r2SCAN+rVV10 with HSE06 band edges predicts that MgPSe3(0001) on Mg2Sn(111) has a VBM of the film relative to the substrate of -2.38 eV and a CBM of the film relative to the substrate of 0.584 eV.
r2SCAN+rVV10 with HSE06 band edges gives RbErO2(0001) on InP(100), lattice match 2 (remark: 4f levels left out) a VBM of the film relative to the substrate of 0.774 eV and a CBM of the film relative to the substrate of 4.48 eV.
r2SCAN+rVV10 with HSE06 band edges gives ZnCr2O4(100) on ZnGa2O4(100) a VBM of the film relative to the substrate of 1.29 eV and a CBM of the film relative to the substrate of 1.13 eV.
r2SCAN+rVV10 with HSE06 band edges gives cubic ZnS(110) on Cu2GeS3(010) a VBM of the film relative to the substrate of -1.48 eV and a CBM of the film relative to the substrate of 0.695 eV.
r2SCAN+rVV10 with HSE06 band edges predicts that NaErS2(10-14) on Ge(100) (remark: 4f levels left out) has a VBM of the film relative to the substrate of -2.63 eV and a CBM of the film relative to the substrate of -0.159 eV.
r2SCAN+rVV10 with HSE06 band edges gives Pnma Ca2Ge(100) on Fd-3m Si(111) a VBM of the film relative to the substrate of 0.545 eV and a CBM of the film relative to the substrate of 0.124 eV.
r2SCAN+rVV10 with HSE06 band edges gives WS2(0001) on CaHCl(001) a VBM of the film relative to the substrate of 1.71 eV and a CBM of the film relative to the substrate of -1.71 eV.
r2SCAN+rVV10 with HSE06 band edges predicts that ZnAl2Se4(100) on P(010) has a VBM of the film relative to the substrate of -2.71 eV and a CBM of the film relative to the substrate of 0.127 eV.
r2SCAN+rVV10 with HSE06 band edges gives KN3(001) on monoclinic Ga2O3(100) a VBM of the film relative to the substrate of 0.715 eV and a CBM of the film relative to the substrate of 2.07 eV.
r2SCAN+rVV10 with HSE06 band edges predicts that PbSe(100) on Ba2ZnN2(001) has a VBM of the film relative to the substrate of 0.774 eV and a CBM of the film relative to the substrate of -0.0987 eV.
r2SCAN+rVV10 with HSE06 band edges predicts that PbSe(111) on CsO(010) has a VBM of the film relative to the substrate of 0.335 eV and a CBM of the film relative to the substrate of -2.58 eV.
r2SCAN+rVV10 with HSE06 band edges predicts that YCuO2(11-22) on ZnIn2Te4(001), lattice match 2 has a VBM of the film relative to the substrate of -0.602 eV and a CBM of the film relative to the substrate of 1.88 eV.